First-principles data

[rev-vdW-DF2 with HSE06 band edges] cubic Ga7AlAs8 (F-43m), Nb-for-Ga substitution, an ordered alloy, on the 4a site with 4 As neighbours at a mean 2.46 Å, with the pure elements as reservoirs (remark: not checked against measurements): formation energy with Fermi level in mid gap = 2.10 eV, most stable charge with Fermi level in mid gap = 0.00 e